{"compound": "gas-phase reaction W2O2F8 → 2 WOF4", "method": "r2SCAN-D4//PBE0-D3(BJ)", "remark": "not checked against measurements", "ΔH_diss(298 K) [kJ mol⁻¹]": 57.4}
{"compound": "bond scission of adsorbed RuF2 that gives RuF* and F* on ruthenium (0001)", "method": "rev-vdW-DF2", "TS Ru···F distance (bond cleavage) [Å]": 2.54, "ν_imag of the transition state (magnitude, slab frozen) [1/cm]": 143, "total net Bader charge of the adsorbed species in the TS geometry [e]": -0.65, "ΔE_ZPE‡ for the forward reaction [eV]": -0.02}